We ran phonons alone in PBEsol, at 300 K on Ba₅Nb₂O₉ in I4/mmm and found that its electron MFP at 300 K is 13.9 nm.
When Ti₅HgB₈ in P6̄m2 is calculated with phonons alone in PBEsol, at 300 K, the electron MFP at 300 K is 23.3 nm.
When Ni₂Be₃Si in R3̄m is calculated with phonons alone in PBEsol, at 300 K, the electron MFP at 300 K is 9.9 nm.
We ran phonons alone in PBEsol, at 300 K on Co₄Be₁₇Al₃ in P4̄3m and found that its electron MFP at 300 K is 13.6 nm.